At the SOGGA level, GaLuCsF₇ (Amm2) (remark: doubtful) shows a directional harmonic mean hole mass ⟨1/mh*⟩⁻¹ of 3.913 m₀.